DFT results

* Ni8O9 [R-3m], temperature: 300: Boltzmann equation in PET-OMat, on a structure that the potential relaxed and DFT didn't mean lattice thermal conductivity at 300 K by the Boltzmann equation in a learned potential 18.36 W/(m K), lattice thermal conductivity in its best direction at 300 K by the Boltzmann equation in a learned potential 18.41 W/(m K), lattice thermal conductivity in its worst direction at 300 K by the Boltzmann equation in a learned potential 18.27 W/(m K), ratio of the best direction's lattice thermal conductivity to the worst's at 300 K by the Boltzmann equation in a learned potential 1.01, mean lattice thermal conductivity with one isotope of each element at 300 K by the Boltzmann equation in a learned potential 18.81 W/(m K), mean width of the phonons, as a share of their frequency, at 300 K by the Boltzmann equation in a learned potential 2.02 %
* Ni3B2O6 [Pnnm], temperature: 300, grain: 20: Boltzmann equation in PET-OMat, on a structure that the potential relaxed and DFT didn't mean lattice thermal conductivity at 300 K by the Boltzmann equation in a learned potential 9.39 W/(m K), lattice thermal conductivity in its best direction at 300 K by the Boltzmann equation in a learned potential 10.08 W/(m K), lattice thermal conductivity in its worst direction at 300 K by the Boltzmann equation in a learned potential 9.01 W/(m K), ratio of the best direction's lattice thermal conductivity to the worst's at 300 K by the Boltzmann equation in a learned potential 1.12, mean lattice thermal conductivity with one isotope of each element at 300 K by the Boltzmann equation in a learned potential 9.62 W/(m K), mean width of the phonons, as a share of their frequency, at 300 K by the Boltzmann equation in a learned potential 1.48 %
* PbSiTeO6 [P312], temperature: 300: Boltzmann equation in PET-MAD, on a structure that the potential relaxed and DFT didn't mean lattice thermal conductivity at 300 K by the Boltzmann equation in a learned potential 5.32 W/(m K), lattice thermal conductivity in its best direction at 300 K by the Boltzmann equation in a learned potential 6.64 W/(m K), lattice thermal conductivity in its worst direction at 300 K by the Boltzmann equation in a learned potential 2.67 W/(m K), ratio of the best direction's lattice thermal conductivity to the worst's at 300 K by the Boltzmann equation in a learned potential 2.48, mean lattice thermal conductivity with one isotope of each element at 300 K by the Boltzmann equation in a learned potential 5.39 W/(m K), mean width of the phonons, as a share of their frequency, at 300 K by the Boltzmann equation in a learned potential 1.36 %
* Ag2CdNiO4 [P2/c], temperature: 300: Boltzmann equation in PET-MAD, on a structure that the potential relaxed and DFT didn't mean lattice thermal conductivity at 300 K by the Boltzmann equation in a learned potential 6.37 W/(m K), lattice thermal conductivity in its best direction at 300 K by the Boltzmann equation in a learned potential 11.07 W/(m K), lattice thermal conductivity in its worst direction at 300 K by the Boltzmann equation in a learned potential 3.51 W/(m K), ratio of the best direction's lattice thermal conductivity to the worst's at 300 K by the Boltzmann equation in a learned potential 3.15, mean lattice thermal conductivity with one isotope of each element at 300 K by the Boltzmann equation in a learned potential 6.44 W/(m K), mean width of the phonons, as a share of their frequency, at 300 K by the Boltzmann equation in a learned potential 1.99 %
* calcite-type FeBO3 [R-3c], temperature: 300: Boltzmann equation in PET-OMat, on a structure that the potential relaxed and DFT didn't (remark: without scattering by spins) mean lattice thermal conductivity at 300 K by the Boltzmann equation in a learned potential 16.15 W/(m K), lattice thermal conductivity in its best direction at 300 K by the Boltzmann equation in a learned potential 16.67 W/(m K), lattice thermal conductivity in its worst direction at 300 K by the Boltzmann equation in a learned potential 15.89 W/(m K), ratio of the best direction's lattice thermal conductivity to the worst's at 300 K by the Boltzmann equation in a learned potential 1.05, mean lattice thermal conductivity with one isotope of each element at 300 K by the Boltzmann equation in a learned potential 16.36 W/(m K), lattice thermal conductivity along a at 300 K by the Boltzmann equation in a learned potential 15.89 W/(m K)
* SrLaCeN3 [P3m1], temperature: 300: Boltzmann equation in PET-OMat, on a structure that the potential relaxed and DFT didn't mean lattice thermal conductivity at 300 K by the Boltzmann equation in a learned potential 4.00 W/(m K), lattice thermal conductivity in its best direction at 300 K by the Boltzmann equation in a learned potential 4.62 W/(m K), lattice thermal conductivity in its worst direction at 300 K by the Boltzmann equation in a learned potential 2.78 W/(m K), ratio of the best direction's lattice thermal conductivity to the worst's at 300 K by the Boltzmann equation in a learned potential 1.66, mean lattice thermal conductivity with one isotope of each element at 300 K by the Boltzmann equation in a learned potential 4.01 W/(m K), mean width of the phonons, as a share of their frequency, at 300 K by the Boltzmann equation in a learned potential 4.50 %
* ZrNiSn [P6_3mc], temperature: 300: Boltzmann equation in PET-MAD, on a structure that the potential relaxed and DFT didn't mean lattice thermal conductivity at 300 K by the Boltzmann equation in a learned potential 8.30 W/(m K), lattice thermal conductivity in its best direction at 300 K by the Boltzmann equation in a learned potential 9.10 W/(m K), lattice thermal conductivity in its worst direction at 300 K by the Boltzmann equation in a learned potential 7.91 W/(m K), ratio of the best direction's lattice thermal conductivity to the worst's at 300 K by the Boltzmann equation in a learned potential 1.15, mean lattice thermal conductivity with one isotope of each element at 300 K by the Boltzmann equation in a learned potential 8.69 W/(m K), mean width of the phonons, as a share of their frequency, at 300 K by the Boltzmann equation in a learned potential 0.73 %; vs observed: ZrNiSn (MgAgAs type, F-43m): thermal conductivity = 9 W/(m K) (298 K, approximate value)
* Dy2O2S [P-3m1], temperature: 300: Boltzmann equation in PET-OMat, on a structure that the potential relaxed and DFT didn't mean lattice thermal conductivity at 300 K by the Boltzmann equation in a learned potential 13.17 W/(m K), lattice thermal conductivity in its best direction at 300 K by the Boltzmann equation in a learned potential 14.90 W/(m K), lattice thermal conductivity in its worst direction at 300 K by the Boltzmann equation in a learned potential 9.70 W/(m K), ratio of the best direction's lattice thermal conductivity to the worst's at 300 K by the Boltzmann equation in a learned potential 1.54, mean lattice thermal conductivity with one isotope of each element at 300 K by the Boltzmann equation in a learned potential 13.28 W/(m K), mean width of the phonons, as a share of their frequency, at 300 K by the Boltzmann equation in a learned potential 1.30 %